Computed values

[ωB97X-D3(BJ)] transition state of the gas-phase ligand exchange Sn(N(CH3)2)4 + Si2H6 → SnH(N(CH3)2)3 + CH3N(CH3)SiH2SiH3, on the S = 0 spin surface: d(Sn–N) of the breaking bond = 2.15 angstrom, order of the breaking tin-nitrogen bond from Mayer analysis = 0.51, d(Si–H) of the breaking bond = 1.62 angstrom, order of the breaking silicon-hydrogen bond from Mayer analysis = 0.57, interatomic distance R(Sn-H) of the incipient bond = 2.11 angstrom, MBO(Sn···H) for the bond being formed = 0.30